Computed values

YBiHf₂O₈ (P2) by r²SCAN => net moment 0.00 μB per atom
Zn₅Si₂O₈(O₂) (C222₁) by r²SCAN => net moment 0.00 μB per atom
ZrNi3Be2 (Cmmm) by LDA => net moment 0.00 μB per atom
Ta₃C₂ (Fddd) by r²SCAN => net moment 0.00 μB per atom